{"formula": "Cl-terminated Si(111) with one Cl per top-layer Si atom", "case": "etch step (*Si)2SiCl2 + HCl(g) → (*Si)SiCl3 + *SiH (HCl breaking the Si-Si back bond; once the site has reacted with 1 HCl), lateral cell area of 1.15 nm²", "xc": "HSE06-D3(BJ)//r²SCAN+rVV10", "remark": "r2SCAN+rVV10 missed its lab check on barriers; includes the strain of a crowded layer", "intrinsic activation energy (relative to the adsorbed reactant) [eV]": 2.87, "transition-state energy relative to the separated reactants [eV]": 2.69, "reverse barrier [eV]": 2.45, "overall activation energy, taken as the largest climb from any state to a later one [eV]": 2.87}
{"formula": "amorphous SiO2 with 4.1 OH per nm²", "case": "reaction SiMe2(nBu)(NMe2) → SiC8H21N(H)* (in which the surface's O-H bond parts, with what it took from the surface in brackets; SiMe2(nBu)(NMe2) = butyl(dimethylamino)dimethylsilane), 1.45 nm² cell", "xc": "r²SCAN+rVV10", "remark": "this method missed its lab check on barriers; one patch of a glass that a learned potential made; the saddle may be that of another motion; the slab has a lower form", "E_a from the adsorbed state [eV]": 0.38, "transition-state energy relative to the separated reactants [eV]": -0.83}